Simulation summary

Crystal	Space group	Theory	Remark	Mean electron mass [electron masses]
ZnGa2S2Te2	#1	TASK	doubtful	0.31